Calculated properties

Crystal	Space group	System	Functional	Remark	Result
cubic diamond (C)	-	In_C center, most stable geometry for each charge state	HSE06	-	ΔV_rel (q = +1, EF = EV) 15.7 Å^3; V_rel (q = +1, EF = CBM) 16.5 Å^3; strain derivative of the defect formation energy, dE_f/dε, for biaxial tension in the (001) plane, q = +1, EF at the VBM -811 meV/%; strain derivative of the defect formation energy for uniaxial stress along [110] (tensile strain positive), charge state +1, EF at the VBM, minimum over defect orientations -442 meV/%; upper limit over orientations of the formation energy vs. tensile strain slope, uniaxial stress along [110], charge +1, Fermi energy at the valence band edge -361 meV/%
monoclinic HfO2	P21/c	Sn on Hf's site, in its lowest form at each charge	DD-r2SCAN	not checked against measurements	relaxation volume in charge state 0 -0.1 Å^3; strain derivative of the formation energy in charge state 0 under tensile biaxial strain in the (001) plane 36 meV/%; formation energy change per unit tensile strain under [100] uniaxial stress, defect charge 0 2 meV/%
zinc blende BN	-	H_i–H_i complex, most stable geometry for each charge state	r2SCAN	the pair may not be bound; not checked against measurements	ΔV_rel (q = +2, EF = EV) 8.4 Å^3; V_rel (q = +2, EF = CBM) 9.5 Å^3; lowest (most negative or least positive) strain derivative of the formation energy among defect orientations, (001) biaxial tension, charge state +2, Fermi level at the valence band maximum -334 meV/%; upper bound over defect orientations of the formation energy change per unit tensile biaxial strain in the (001) plane, charge +2, Fermi level at VBM -302 meV/%; strain derivative of the defect formation energy for uniaxial stress along [110] (tensile strain positive), charge state +2, EF at the VBM, minimum over defect orientations -236 meV/%; upper limit over orientations of the formation energy vs. tensile strain slope, uniaxial stress along [110], charge +2, Fermi energy at the valence band edge -68 meV/%
2H-AlN	-	Zn_Al–H_i complex, most stable geometry for each charge state	DD-r2SCAN	not checked against measurements	relaxation volume in charge state 0 8.1 Å^3; strain derivative of the formation energy in charge state 0 under tensile biaxial strain in the (001) plane -119 meV/%; formation energy change per unit tensile strain under [100] uniaxial stress, defect charge 0 -42 meV/%
cubic PdAl	#198	Cl substituting for Pd in an off-center position	r2SCAN	-	point-defect relaxation volume from a 216-site supercell calculation 9.7 Å^3; distance from the point-defect atom to the closest aluminum atom 2.42 angstrom; off-center displacement of the Cl defect atom 0.72 angstrom; Q_Bader(Cl), defect atom -1.04 e
C54 TiSi2	-	Co_Ti center	PBEsol	not checked against measurements	Ω_rel -7.3 Å^3; formation energy sensitivity to equibiaxial tensile strain in the (001) plane, ∂E_form/∂ε 121 meV/%; strain coefficient of the formation energy for uniaxial stress along [100], tension positive 66 meV/%
rock salt ZrN	#225	F_i center, at the global minimum of its migration energy profile	RPBE	not checked against measurements	Ω_rel 12.2 Å^3
α-GaN	-	Li_Ga center, most stable geometry for each charge state	DD-r2SCAN	not checked against measurements	ΔV_rel (q = -1, EF = EV) 2.5 Å^3; V_rel (q = -1, EF = CBM) -3.5 Å^3; strain derivative of the defect formation energy, dE_f/dε, for biaxial tension in the (001) plane, q = -1, EF at the VBM -61 meV/%; rate of change of formation energy with axial tensile strain, stress applied along [100] only, charge -1, electron chemical potential at the valence band maximum -21 meV/%
cubic Y₂O₃	-	manganese-on-yttrium substitution, ground-state configuration in each charge state	DD-r2SCAN	not checked against measurements	ΔV_rel (q = +1, EF = EV) -18.4 Å^3; V_rel (q = +1, EF = CBM) -13.7 Å^3
monoclinic ZrO2	-	Rh_Zr center, most stable geometry for each charge state	HSE06	not checked against measurements	ΔV_rel (q = -1, EF = EV) -1.2 Å^3; V_rel (q = -1, EF = CBM) -0.6 Å^3; strain derivative of the defect formation energy, dE_f/dε, for biaxial tension in the (001) plane, q = -1, EF at the VBM 36 meV/%; rate of change of formation energy with axial tensile strain, stress applied along [100] only, charge -1, electron chemical potential at the valence band maximum -35 meV/%
cubic Rh	#225	Mg_Rh center	r2SCAN	-	point-defect relaxation volume from a 216-site supercell calculation 1.7 Å^3; distance from the point-defect atom to the closest rhodium atom 2.70 angstrom; Q_Bader(Mg), defect atom 1.62 e
zinc-blende SiGe	F-43m	interstitial Ge, an ordered alloy, in its lowest form at each charge	HSE06	the same atoms are lower as another defect; not checked against measurements	relaxation volume in charge state 0 17.8 Å^3; (dE_f/dε_∥)_min over orientations, (001) biaxial strain, tension positive, q = 0 -154 meV/%; maximum dE_f/dε over defect orientations for biaxial tensile strain in the (001) plane, charge state 0 -107 meV/%; strain derivative of the defect formation energy for uniaxial stress along [110] (tensile strain positive), charge state 0, minimum over defect orientations -123 meV/%; maximum ∂E_form/∂ε over orientations, uniaxial tension along [110] with lateral relaxation, charge state 0 -24 meV/%
zinc blende GaAs	#216	O_As–H_i complex, most stable geometry for each charge state	HSE06	-	ΔV_rel (q = +2, EF = EV) 10.3 Å^3; V_rel (q = +2, EF = CBM) 48.1 Å^3; lowest (most negative or least positive) strain derivative of the formation energy among defect orientations, (001) biaxial tension, charge state +2, Fermi level at the valence band maximum -81 meV/%; upper bound over defect orientations of the formation energy change per unit tensile biaxial strain in the (001) plane, charge +2, Fermi level at VBM 3 meV/%; strain derivative of the defect formation energy for uniaxial stress along [110] (tensile strain positive), charge state +2, EF at the VBM, minimum over defect orientations -41 meV/%; upper limit over orientations of the formation energy vs. tensile strain slope, uniaxial stress along [110], charge +2, Fermi energy at the valence band edge 40 meV/%
Mo	Im-3m	vanadium (V, which isn't a vacancy) on Mo's site	RPBE	the same calculation in PBEsol missed its lab check	Ω_rel -2.3 Å^3; formation energy sensitivity to equibiaxial tensile strain in the (110) plane, ∂E_form/∂ε 40 meV/%; strain coefficient of the formation energy for uniaxial stress along [100], tension positive 18 meV/%
hexagonal La2O3	-	Si_La–V_O complex, most stable geometry for each charge state	HSE06	not checked against measurements	ΔV_rel (q = +2, EF = EV) 0.4 Å^3; V_rel (q = +2, EF = CBM) 2.1 Å^3
MgO	Fm-3m	interstitial Ga, in the lowest form on its migration path	PBEsol	a rival form or path lies close; not checked against measurements	ΔV_rel (q = +3, EF = EV) 31.5 Å^3; V_rel (q = +3, EF = CBM) 60.8 Å^3
4H-SiC	-	B_Si–O_C complex, most stable geometry for each charge state	r2SCAN	not checked against measurements	relaxation volume in charge state 0 -5.5 Å^3; strain derivative of the formation energy in charge state 0 under tensile biaxial strain in the (001) plane 80 meV/%; strain derivative of the defect formation energy for uniaxial stress along [100] (tensile strain positive), charge state 0, minimum over defect orientations -14 meV/%; maximum ∂E_form/∂ε over orientations, uniaxial tension along [100] with lateral relaxation, charge state 0 125 meV/%
β-Ga2O3	#12	Sb_Ga center, most stable geometry for each charge state	HSE06	not checked against measurements	relaxation volume in charge state 0 15.3 Å^3; strain derivative of the formation energy in charge state 0 under tensile biaxial strain in the (001) plane -257 meV/%; formation energy change per unit tensile strain under [100] uniaxial stress, defect charge 0 -59 meV/%
monoclinic InGaZnO4	#10	Au_Ga center, chemically ordered cations, lowest-energy relaxed structure in each charge state	HSE06	not checked against measurements	relaxation volume in charge state 0 8.5 Å^3; strain derivative of the formation energy in charge state 0 under tensile biaxial strain in the (001) plane -147 meV/%; formation energy change per unit tensile strain under [100] uniaxial stress, defect charge 0 4 meV/%
beta-Si3N4	#176	O_N center, most stable geometry for each charge state	HSE06	not checked against measurements	ΔV_rel (q = +1, EF = EV) -1.2 Å^3; V_rel (q = +1, EF = CBM) 1.1 Å^3; strain derivative of the defect formation energy, dE_f/dε, for biaxial tension in the (001) plane, q = +1, EF at the VBM 31 meV/%; rate of change of formation energy with axial tensile strain, stress applied along [100] only, charge +1, electron chemical potential at the valence band maximum 9 meV/%
bixbyite In2O3	-	V_O–H_i complex, most stable geometry for each charge state	HSE06	the pair may not be bound; an unsure charge correction; not checked against measurements	ΔV_rel (q = +3, EF = EV) 9.4 Å^3; V_rel (q = +3, EF = CBM) 27.2 Å^3
cubic Ta	#229	Ti_Ta center	r2SCAN	-	point-defect relaxation volume from a 216-site supercell calculation -1.0 Å^3; distance from the point-defect atom to the closest tantalum atom 2.87 angstrom; Q_Bader(Ti), defect atom 1.05 e
c-Si	-	C_i center, at the global minimum of its migration energy profile	PBEsol	the same calculation in r2SCAN missed its lab check	relaxation volume in charge state 0 6.9 Å^3
monoclinic HfZrO4	#7	F_O–V_Hf complex, ordered phase of the alloy, minimum-energy defect configuration at each q	r2SCAN	not checked against measurements	ΔV_rel (q = -3, EF = EV) 7.0 Å^3; V_rel (q = -3, EF = CBM) 0.8 Å^3; strain derivative of the defect formation energy, dE_f/dε, for biaxial tension in the (001) plane, q = -3, EF at the VBM -61 meV/%; rate of change of formation energy with axial tensile strain, stress applied along [100] only, charge -3, electron chemical potential at the valence band maximum 32 meV/%